DFT results

Formula & Space group & Case & Method & Calculated band gap [eV] \\
\hline
(100)-oriented monoclinic Ag2GaAl6 surface & C2/m, no. 12 & 12.7 Å thick film & HSE06 & 0.00 \\
(100)-oriented tetragonal ZrMnGe2 surface & P4/nmm, no. 129 & 11.2 Å thick film & HISS & 0.00 \\
Mg2Zr2Ti & I4/mmm & (110) surface, 4.3 Å film & HSE06 & 0.00 \\
(11-20)-oriented trigonal ordered GaP0.5Sb0.5 surface & P3m1, no. 156 & 10.2 Å thick film & r2SCAN & 1.10 \\